First-principles data

When C2 Ca1 La4 Sn2 Sr1 [I4/mmm] is calculated with DFT-HSE06 (remark: doubtful: the cell and its end members may not have kept one structure), the enthalpy of mixing ΔH_mix from the P4/mmm end members CaLa2CSn and SrLa2CSn is 2.582 meV/atom.